A Zn atom (neighbours O at 1.92, 1.95 and 1.96 Å; H at 1.63 Å; nearest metal Zn at 2.99 Å; 1.63 Å from the defect) at an O vacancy holding two H (charge +2; as one H on metal and a hydroxyl; the missing O was bonded to 2 Ga and 1 Zn; nearest metals Ga at 1.7 Å, Ga at 2.1 Å, Zn at 2.2 Å, Zn at 3.3 Å and Zn at 3.5 Å) in amorphous Ga-Zn-O with Ga:Zn = 1:1 was studied in LAK ΔSCF on r2SCAN geometries (remark: not checked against measurements; a learned potential made the glass; without the cell's charged background, about 0.2 eV higher per unit of positive charge), where its core-level Zn 2p binding-energy shift (relative to its element's mean in the defect-free film) equals 0.50 eV.
the AcBbA BcCaB structure of bilayer α-In2Se3 with octahedral sides out and tetrahedral sides in (strain: -4% biaxial, stacking order: bottom → top, anions: uppercase) was studied in HSE06 on r2SCAN+rVV10 geometries (remark: not checked against measurements; a layer's own planes slip at some shifts, so it may keep its form only by symmetry), where its valence band maximum relative to the vacuum above (at 0.12 of the way from Γ to M) equals -6.631 eV, its share of the valence band maximum on layer 1 from the bottom equals 0.00 %, its share of the valence band maximum on layer 2 from the bottom equals 100 %, its conduction band minimum relative to the vacuum above (at Γ) equals -5.351 eV, its share of the conduction band minimum on layer 1 from the bottom equals 50 % and its share of the conduction band minimum on layer 2 from the bottom equals 50 %.
Within r2SCAN+rVV10, HfI4 adsorbed on a full inhibitor layer of butanethiol (bound by BuSH → C4H9S* + ½ H2; 5.7 per nm²) on pristine Ru(0001) (cell footprint 1.57 nm²) is found to have a shortest distance from the molecule's Hf to an inhibitor's H of 3.16 Å, a height of the precursor's Hf above the undisturbed layer's top heavy atom of 3.5 Å and a net Bader charge of the adsorbed molecule of -0.06 e.
Ag_3/ZnO(10-10) (wurtzite, bare surface) (minimum-energy piled-up or vertical arrangement) was studied in r2SCAN+rVV10, where its shortest Ag-Ag distance within the cluster equals 2.62 Å, its shortest distance to a surface O atom equals 2.24 Å, its net Bader charge on the cluster equals 0.57 e, its net Hirshfeld spin moment on the cluster equals 0.1 μB and its adhesion energy against the free cluster frozen in this shape (positive if bound) equals 2.96 eV.
An O atom (bonded to 1 In and 2 Zn; 3.38 Å from the defect) at an O vacancy holding one H (charge -1; as H on metal; the missing O was bonded to 2 In and 1 Zn; nearest metals In at 2.1 Å, In at 2.1 Å, Zn at 2.2 Å, Zn at 2.7 Å and Zn at 3.6 Å) in low-density a-InGaZnO4 (ρ = 4.75 g/cm³) was studied in LAK on r2SCAN geometries (remark: such values missed their lab check; a learned potential made the glass; metals trap two of the electrons, and in HSE06 such forms are almost never as stable as charge +1), where its quadrupole coupling C_Q of ¹⁷O equals 4.94 MHz.
Within RPBE//r2SCAN+rVV10, tricarbonyl(1,3-cyclohexadiene)ruthenium adsorbed on bare Pt(111) (1.07 nm² cell) (remark: not checked against measurements; its electronic state is in doubt; the adsorbed molecule has a nearly broken bond) is found to have a molecular adsorption energy (negative if bound) of -0.09 eV.
CH3CN* → CH2CN* + H* on Mo(110) was studied in r2SCAN+rVV10//rev-vdW-DF2 (remark: the same calculation in rev-vdW-DF2 missed its lab check), where its activation barrier from the adsorbed reactant equals 0.96 eV and its energy of the transition state relative to the gas-phase reactant equals -2.53 eV.
Within PBEsol (partly with r2SCAN force constants) + T-matrix and Boltzmann transport, a substitutional nitrogen impurity in cubic diamond (C) (net charge -1 per defect, number density 1 x 10^20/cm^3, scattering by free charge carriers excluded) (remark: the same calculation in r2SCAN missed its lab check on dopants that give free carriers; from a small supercell, whose images affect the defect strongly) is found to have a mean phonon-defect scattering rate (4 THz) of 0.22 ns⁻¹, a mean phonon-defect scattering rate (6 THz) of 1.3 ns⁻¹, a mean phonon-defect scattering rate (8 THz) of 5.1 ns⁻¹, a mean phonon-defect scattering rate (12 THz) of 54 ns⁻¹, a mean phonon-defect scattering rate (16 THz) of 110 ns⁻¹ and a mean phonon-defect scattering rate (24 THz) of 68 ns⁻¹.
the gas-phase addition RuO4 + H2 → RuH(O)3(OH) was studied in ωB97M-V//ωB97X-D3(BJ), where its Eckart tunneling factor at the highest transition state (100 °C) equals 1700, its Eckart tunneling factor at the highest transition state (200 °C) equals 18, its Eckart tunneling factor at the highest transition state (300 °C) equals 5 and its Eckart tunneling factor at the highest transition state (400 °C) equals 2.9.
Within DFT-r2SCAN, a free-standing 0.72 nm thick (0001) film of TaN in P-6m2 (5 atomic layers, both faces Ta-terminated, with 6.7 N atoms/nm² adsorbed in an ordered layer on the top face, 300 K, current along [11-20]) (remark: not checked against measurements) is found to have a ballistic conductance per width of 6.97 G₀/nm, a ballistic conductance per cross-sectional area of 0.749 ×10¹⁵ S/m², a ratio to the bulk's ballistic conductance per area of 20.9 and a ratio to the bulk's conductivity (at the same constant relaxation time) of 17.5.
Within PBE0-D3(BJ)/SMD//B3LYP-D4, the W–O bond-breaking reaction of WO2(OH)-OWO2OH (WO3 cluster model) in water with NH2OH as the O-nucleophile (3 additional explicit water molecules, 1 M etchant, pathway in which the metal first binds the incoming group) (remark: this method missed its lab check; includes the metal's uptake of water; the metal may hold too few waters; forms with a further bridge, which can be much lower, were left out) is found to have a Gibbs energy of the reactant complex relative to the separated reactants (25 °C) of -47.5 kJ/mol, a Gibbs energy of the first transition state relative to the separated reactants (W-O forms and H transfer, 25 °C) of -19.6 kJ/mol, a Gibbs energy of the first intermediate relative to the separated reactants (with the bond whole and a new group other than water on the metal, 25 °C) of -47.4 kJ/mol, a Gibbs energy of the second transition state relative to the separated reactants (H transfer, 25 °C) of -8.6 kJ/mol, a Gibbs energy of the second intermediate relative to the separated reactants (with the bond whole and a new group other than water on the metal, 25 °C) of -17.1 kJ/mol and a Gibbs energy of the product complex relative to the separated reactants (25 °C) of -9.0 kJ/mol.
the gas-phase ion-pair formation e⁻ + HNEtMe → CH2NHMe⁺ + CH3⁻ + e⁻ (parent molecule: ethylmethylamine) was studied in PBE0-D3(BJ)//ωB97X-D3(BJ) (remark: not checked against measurements), where its thermochemical threshold energy at 0 K equals 9.35 eV.
gaseous In(NH2) (name: amidoindium) was studied in CCSD(T)//ωB97X-D3(BJ) (remark: not checked against measurements), where its vertical ionization energy equals 8.66 eV and its adiabatic ionization energy equals 7.93 eV.
An O atom (bonded to 3 In and 2 Zn; to 2 In and 2 Zn without the defect; 2.74 Å from the defect) at an O vacancy holding one H (charge +1; as H on metal; the missing O was bonded to 1 In and 3 Zn; nearest metals Zn at 1.7 Å, In at 2.1 Å, Zn at 2.2 Å, Zn at 2.5 Å and Zn at 3.1 Å) in amorphous In-Zn-O with In:Zn = 1:3 was studied in HSE06 on r2SCAN geometries (remark: such values missed their lab check; a learned potential made the glass), where its quadrupole coupling C_Q of ¹⁷O equals -2.68 MHz.
CH3CH(CH3)NCHCH3/CoSi2(111) (Si-terminated) was studied in rev-vdW-DF2, where its zero-point energy change on adsorption equals 0.06 eV, its net Bader charge on the adsorbate equals -1.15 e, its work function change on adsorption (one adsorbate per 1.12 nm²) equals -0.86 eV and its highest harmonic wavenumber of the adsorbate equals 3025 cm-1.
Within r2SCAN+rVV10, perovskite-type SrTiO3 with 1 Mg on the Ti sublattice and 1 vacancy on the O sublattice per 8 formula units (stress-free P1 structure, lowest-energy arrangement identified) (remark: not checked against measurements; its symmetry isn't settled) is found to have a share of O in the valence band edge of 0.97 and a share of Ti in the conduction band edge of 0.96.